DFT results

crystal & case & theory & remark & harmonic vibrational wavenumber ν̃ [cm-1] \\
\hline
hydroxylated α-cristobalite SiO2(101) (single silanols, 4.9 OH/nm²) & band of the O-H stretch of weakly hydrogen-bonded OH bonded to Si (mixed with the O-H stretch of hydrogen-bonded OH bonded to Hf; one mode per cell) at the reacting site after the step O-HfBr3* + H2O → O-HfBr2(OH)* + HBr (earlier: HfBr4 binds at O-H and loses Br as HBr), 1.6 nm² cell & rev-vdW-DF2 & such values missed their lab check in r2SCAN+rVV10; the product may have lower forms & 3517 \\